DFT results

## hexagonal MnNb2Si3 (#194)
r²SCAN results
reflectance (λ = 450 nm): 57 %
reflectance (λ = 550 nm): 51 %
reflectance (λ = 633 nm): 52 %
reflectance (λ = 650 nm): 53 %